Simulation summary

Task: estimate the DFT (LDA) result for monoclinic AlBN2 (Cm) (+1% biaxial strain in the (010) plane, other dimensions held).
Answer: E_strained − E_unstrained 2.612 meV atom⁻¹ and mean in-plane normal stress in the tension-positive convention 4.880 GPa

Q: What does DFT-r2SCAN give for triclinic Zr4YO9 (P1) (at 2.5 GPa)?
A: The cell volume per atom is 12.1 Å3/atom.

Task: estimate the r2SCAN+rVV10 result for tetragonal NiCs2F5 (P4/mmm) (-1.2% uniaxial strain along [001]).
Answer: highest spin moment of any atom 0.831 Bohr magnetons, E_strained − E_unstrained 0.629 meV atom⁻¹ and σ_uniaxial (tensile > 0) -0.841 GPa

Q: What does DFT-r2SCAN give for orthorhombic MgSi2O5 (Cmcm) (remark: doubtful: two programs disagree under PBEsol)?
A: The cell parameter a is 3.188 Å and the unit-cell edge length b is 9.897 Å.

Task: estimate the DFT-r2SCAN result for trigonal RbCsTeF6 (P3) (-0.5% biaxial strain in the (0001) plane).
Answer: static ε_r 7.9

Q: What does DFT-HSE06 give for monoclinic NaK3Rb2F6 (C2) (remark: doubtful)?
A: The harmonic mean of the directional hole effective masses is 5.465 m_0.

Q: What does DFT-PBEsol give for rhombohedral AlGaTe3 (R32)?
A: The DOS near E_F (about ±0.2 eV) is 0.134 states/eV per atom, the Voigt–Reuss–Hill shear modulus is 16.55 GPa, the Young's modulus E in the Hill approximation is 45.19 GPa, the C11 is 85.52 GPa, the C12 is 49.66 GPa and the C13 is 35.62 GPa.

Task: estimate the r2SCAN-L result for trigonal Cd2Rh3Sb (P-3m1).
Answer: DOS near E_F (about ±0.2 eV) 0.651 states/eV per atom

Q: What does DFT (LDA) give for hexagonal Sr3Mg3As4P2 (P-62m) (remark: doubtful: the cells may differ in a second way, such as a distortion that only some of them made, so their differences needn't come from the stated change)?
A: The DOS near E_F (about ±0.4 eV) is 0.256 states/eV per atom.

Q: What does SevenNet-0+D3(BJ) (machine-learned potential) give for trigonal TiZr2Pb3O9 (P3m1)?
A: The cell volume per atom is 14.1 Å3/atom.

Task: estimate the SG4 result for cubic RhRuTi2 (Fm-3m).
Answer: DOS near E_F (about ±0.2 eV) 0.912 states/eV per atom and average electron speed at the Fermi level 3.271 10⁵ m/s

Task: estimate the DFT-PBEsol result for trigonal Cs3FCl2 (P-3m1).
Answer: lowest optical phonon frequency at Γ (imaginary shown as negative) 39.38 cm^-1, orientationally averaged electronic relative permittivity ε_r,∞ 2.524, directionally averaged long-wavelength refractive index 1.589 and double refraction (n_e − n_o) 0.016